First-principles data

formula & space group & case & functional & result \\
\hline
Tl2CdMnF6 & Fm-3m & neutral Mn(Tl) defect, 30-atom host supercell & PBEsol+DMFT & largest long-lived d-shell local moment in the paramagnetic state 4.931 μB; max. d-shell μ$_{inst}$ 4.938 μB \\
SrFe$_2$PAs & I4mm & neutral vacant Fe site (VFe), simulation box of 25 atoms & PBEsol+DMFT & largest long-lived d-shell local moment in the paramagnetic state 0.407 μB; max. d-shell μ$_{inst}$ 1.761 μB \\
CaMg6VO8 & P4/mmm & - & PBEsol+DMFT & largest long-lived d-shell local moment in the paramagnetic state 2.920 μB; max. d-shell μ$_{inst}$ 2.993 μB \\
IrCoCuAl & - & (110)-oriented film, around 8 angstroms thick, outermost aluminum swapped out for ruthenium & PBEsol+DMFT & largest long-lived d-shell local moment in the paramagnetic state 1.108 μB; max. d-shell μ$_{inst}$ 1.713 μB; quasiparticle mass renormalization 2.018 \\
FeRhPdZn & F$\bar{4}$3m & - & PBEsol+DMFT & largest long-lived d-shell local moment in the paramagnetic state 2.904 μB; max. d-shell μ$_{inst}$ 3.025 μB \\
Cr$_2$WMoN$_4$ & P3m1 & F substitutional on N (FN) (site 3 of 8), 4.17% F-doped & PBEsol+DMFT & largest long-lived d-shell local moment in the paramagnetic state 1.066 μB; max. d-shell μ$_{inst}$ 2.137 μB \\
CoZnSb & F$\bar{4}$3m & Pb substitutional on Sb (PbSb), on 1 of 8 sublattice sites & PBEsol+DMFT & largest long-lived d-shell local moment in the paramagnetic state 0.212 μB; max. d-shell μ$_{inst}$ 1.338 μB \\
La3CoAl3Sn2 & P31m & neutral Sn-on-Al antisite, 27-atom cell & PBEsol+DMFT & largest long-lived d-shell local moment in the paramagnetic state 0.378 μB; max. d-shell μ$_{inst}$ 1.490 μB \\
Fe$_5$Ga$_3$ & Cmmm & - & PBEsol+DMFT & largest long-lived d-shell local moment in the paramagnetic state 1.736 μB; max. d-shell μ$_{inst}$ 2.296 μB \\
Hf2CrN3 & Immm & (010) surface, 8.9 Å film & PBEsol+DMFT & largest long-lived d-shell local moment in the paramagnetic state 3.731 μB; max. d-shell μ$_{inst}$ 3.843 μB \\
Sc3Co2Al4 & P-6 & - & PBEsol+DMFT & largest long-lived d-shell local moment in the paramagnetic state 0.374 μB; max. d-shell μ$_{inst}$ 1.422 μB \\
Zr$_2$CoNi$_3$Si$_4$ & P$\bar{4}$m2 & neutral vacant Ni site (VNi) (4-fold site), simulation box of 40 atoms & PBEsol+DMFT & largest long-lived d-shell local moment in the paramagnetic state 0.236 μB; max. d-shell μ$_{inst}$ 1.375 μB \\